First-principles data

hybrid DFT (HSE06) predicts that In on the Zn site (InZn) (next to 1 S and 3 Se) in ordered ZnS₀.₅Se₀.₅ in P3m1, No. 156 (1 in 18) has a maximum atom-resolved spin moment of 0.149 μ_B. Experimentally, KNiF3 (Pm-3m) has an ordered moment of 2.2 μB (cubic, for Ni, 4.2 K). PBEsol+U gives perovskite KNiF₃ in Pm3̄m, No. 221 a maximum atom-resolved spin moment of 1.744 μ_B.